Simulation summary

Within PBEsol on HSE06 geometries, a vacancy of Sn in rutile SnO2 in P42/mnm (charge -3, spin 1/2, about C1 symmetry, nucleus: Sn with 6 O at 1.94 to 2.10 Å, 4.74 Å from the atom with the most spin) (remark: the isotropic part lacks core polarization) is found to have an isotropic component of the tin-119 hyperfine tensor of 33.2 MHz and an anisotropic ¹¹⁹Sn hyperfine coupling constant b (A∥ = a + 2b) of -2.48 MHz.